Computed values

According to r2SCAN molecular dynamics, the recoil ejection of Cl from the surface of Cl-modified Ge(100) (3.1 Cl atoms/nm² added to the clean p(2×2) buckled-dimer surface) (kick along the outward normal to the Cl atom, which has 1 Cl-Ge bond to the surface and is outermost, 1.28 nm² cell at 0 K, one trajectory after a recoil of 4.041 eV) has a largest force drawing Cl back toward the surface of 2.30 eV/Å, a Cl rise at F_max of 0.58 Å, a polar angle of the outgoing velocity as the Cl comes free of 18 deg, an in-plane Ek of the Cl recoil as it escapes the surface of 0.05 eV, an instantaneous kinetic energy of the substrate atoms as the Cl breaks clear of 0.16 eV and a max atomic displacement (slab atoms, at the time of Cl escape) of 0.44 Å.